Calculated properties

With HISS, we obtain for La on Ca's site in CaF2 (Fm-3m) (net spin 0 μB at charge +1 and 1 μB at charge 0) (remark: from an extrapolated curve; such barriers missed their lab check, and real ones can be far lower) a classical electron capture barrier at charge +1 from the configuration coordinate diagram of 0.04 eV and a non-radiative electron-capture barrier by Marcus theory, starting from charge state +1 of 0.05 eV.
With r²SCAN+rVV10, we obtain for the band of the torsion of OH bonded to Hf (one mode per cell) at the reacting site after the step Hf-O-H* + Ti(OMe)4 → Hf-O-Ti(OMe)3* + MeOH (earlier: HfCl4 binds at O-H and loses Cl as HCl, then H2O replaces the grafted group's Cl with OH, releasing HCl (three times)) on α-cristobalite SiO2(101) surface with 4.9 single silanol groups per nm² (cell area 1.6 nm²) (remark: not checked against measurements; the product may have lower forms; less sure, as it couples to atoms that were held) an I_IR per cell (E ⊥ surface) of 6.1 km/mol.
With binary-encounter-Bethe (BEB) theory on G0W0 levels//ωB97X-D3(BJ), we obtain for gaseous MoCl4(OtBu) (name: (tert-butoxo)tetrachloromolybdenum) (remark: not checked against measurements) a total electron-impact ionization cross section at 70 eV of 31.7 Å², a total electron-impact ionization cross section at 100 eV of 30.6 Å², a total electron-impact ionization cross section at 200 eV of 24.0 Å², a total electron-impact ionization cross section at 500 eV of 14.0 Å² and a total electron-impact ionization cross section at 1000 eV of 8.44 Å².
Calculations on Mo on Zn's site in wurtzite ZnO (P63mc) (charge +2, spin 1, about C3v symmetry, nucleus: Mo with 5 O at 1.91 to 2.19 Å, part of the defect and with the most spin) with r²SCAN on HSE06 geometries yield a net unpaired spin inside the atomic Voronoi polyhedron of 1.591 electrons.